formula  functional  remark  thermodynamic energy threshold E_thr at 0 K [eV]
RuBr2⁺ + CO + 2e⁻ channel in electron ionization of gas-phase RuBr2(CO)  PBE0-D3(BJ)//ωB97X-D3(BJ)  not checked against measurements; a ground state's spin is unsure  10.80
gas-phase dissociative attachment (e + SnH3(OH) → OH⁻ + SnH3)  B2GP-PLYP-D3(BJ)//ωB97X-D3(BJ)  not checked against measurements  2.10